- amorphous SiO2 with 4.1 OH per nm², (cyclopentadienyl)indium adsorbed on a full inhibitor layer of (dimethylamino)trimethylsilane (bound by SiMe3(NMe2) + H* → SiC3H9* + C2H7N; 2.8 per nm²), less one molecule per cell,, 1.45 nm² cell: transition-state theory on rev-vdW-DF2//r2SCAN+rVV10 (remark: not checked against measurements; one patch of a glass that a learned potential made; the slab has a lower form; with estimated vibrations) Arrhenius activation energy of molecular desorption (250 °C) 0.43 eV, log10 of the rate constant of molecular desorption in s⁻¹ (150 °C) 11.0, log10 of the rate constant of molecular desorption in s⁻¹ (250 °C) 12.0, log10 of the rate constant of molecular desorption in s⁻¹ (350 °C) 12.6
- a-Ta₂O₅ with an OH site density of 4.7 sites/nm², reaction O-[C3H9Si]* + Ru(EtCp)2 → O-Ru(EtCp)* + [C3H9Si]EtCp (Ru(EtCp)2 = bis(ethylcyclopentadienyl)ruthenium) at a full inhibitor layer of (dimethylamino)trimethylsilane (bound by SiMe3(NMe2) + H* → SiC3H9* + C2H7N; 3.9 per nm²), less one molecule per cell,, A = 1.27 nm² per cell: HSE06-D3(BJ)//r2SCAN+rVV10 (remark: not checked against measurements; a higher saddle may lie on the way; from a constrained structure, not a true saddle; one patch of a glass that a learned potential made; the slab has a lower form) transition-state energy (relative to the separated reactants) 2.41 eV
- surface reaction CH₃N(CH₃)CH₂CHN(CH₂)CH₃_ads → CH₃N(CH₃)CH₂CHN(CH)CH₃_ads + H_ads on CoAl(110), Al/Co termination: harmonic transition-state theory on r2SCAN+rVV10//rev-vdW-DF2 (remark: the same calculation in rev-vdW-DF2 missed its lab check on barriers; the slab's lower magnetic state isn't used) log10 of the forward rate constant in s⁻¹ (200 °C) 10.5, log10 of the forward rate constant in s⁻¹ (300 °C) 11.1, log10 of the forward rate constant in s⁻¹ (400 °C) 11.5, log10 of the backward rate constant in s⁻¹ (300 °C, per site at unit coverages) 4.2
- Os in P6₃/mmc, hexagonal, freestanding 0.41 nm (11-20) film, 3 monolayers: r2SCAN meta-GGA (remark: magnetic here, unlike the bulk, perhaps spuriously; functionals differ widely on its moments; another spin state competes) density of states at the Fermi level 0.786 states/(eV atom)
- a-TiO₂ with an OH site density of 4.1 sites/nm², reaction O-[C3H9Si]* + Ru(EtCp)2 → O-Ru(EtCp)* + [C3H9Si]EtCp (Ru(EtCp)2 = bis(ethylcyclopentadienyl)ruthenium) at a full inhibitor layer of (dimethylamino)trimethylsilane (bound by SiMe3(NMe2) + H* → SiC3H9* + C2H7N; 3.4 per nm²), at a gas pressure of 10 Pa, in a 1.46 nm² simulation cell: transition-state theory on rev-vdW-DF2//r2SCAN+rVV10 (remark: not checked against measurements; a higher saddle may lie on the way; one patch of a glass that a learned potential made; with estimated vibrations) log10 of the net rate per site in s⁻¹, ignoring competing reactions (150 °C) -43.5, log10 of the net rate per site in s⁻¹, ignoring competing reactions (250 °C) -35.5, log10 of the net rate per site in s⁻¹, ignoring competing reactions (350 °C) -30.0
- CHCHCHCHCH adsorbate on Mo₅Si₃(110), Si-terminated: rev-vdW-DF2 shortest bond from adsorbate C to surface Mo 2.15 Å, shortest bond from adsorbate C to surface Si 1.94 Å, longest C-C bond length within the adsorbate 1.49 Å
- gaseous WO(OH)2Cl2: ωB97X-D3(BJ) dipole moment 2.54 D
- Au₂InGa₂ in P6₃/mmc, hexagonal, cell and coordinates from the r²SCAN meta-GGA: LAK mean Fermi velocity 11.1 ×10⁵ m/s